Crystal; System; Theory; Remark; Result
the reaction (CH3)2NNH2* → CH3N(CH2)NH2* + H* on Ru(0001) precovered with 1.3 cod per nm²; 1.59 nm² cell, cod: 1,5-cyclooctadiene; r2SCAN+rVV10//rev-vdW-DF2; the same calculation in rev-vdW-DF2 missed its lab check on clean surfaces' barriers; E_TS − E_IS, with the adsorbed reactant as initial state 0.63 eV
the reaction Si3H8* → SiH3SiH2* + SiH3* on Si-terminated CoSi2(111) precovered with 5.4 Co per nm²; 1.12 nm² cell; rev-vdW-DF2; "this method missed its lab check on clean surfaces' barriers; a pose with a barely broken bond is lower; an adsorbed state may be short-lived; it may split as it lands; the program warned about an electronic state; the path may rise further; only an estimate, as no saddle converged"; E_TS − E_IS, with the adsorbed reactant as initial state 0.38 eV
reaction IrCp(CO)2* → IrCp(CO)* + CO* on Ir(111) precovered with 5.0 O per nm²; supercell area of 1.61 nm²; RPBE//rev-vdW-DF2; an adsorbate's ring lies on the surface, and has nearly left its metal; E_TS − E_IS, with the adsorbed reactant as initial state 0.53 eV
*HCHO → *CH2 + *O on Mo(110) predosed with fluorine to 10.7 atoms nm⁻²; supercell area of 1.12 nm²; RPBE//rev-vdW-DF2; "the layer rearranges into a higher form than its reference, and a lower one may exist; the layer has a lower arrangement that the search missed"; "E_TS − E_IS, with the adsorbed reactant as initial state 0.53 eV; E_TS − E(separately adsorbed products) 1.81 eV"
surface reaction Rh(hfac)(CO)2* -> Rh(CF3C(O)CC(CF3)O)(CO)2* + H* over the (211) facet of Rh precovered with 11.2 B per nm²; 1.78 nm² cell, hfac: hexafluoroacetylacetonate; optB88-vdW//rev-vdW-DF2; "the same calculation in rev-vdW-DF2 missed its lab check on clean surfaces' barriers; the surface itself rearranges"; "E_TS − E_IS, with the adsorbed reactant as initial state 1.16 eV; E_a,app (from the gas-phase reactant) -2.09 eV"